DFT results

- ClGeH3 (Cmc21), at a pressure of 4 GPa: MS0 (remark: doubtful) reciprocal of the direction-averaged inverse hole effective mass 1.041 m₀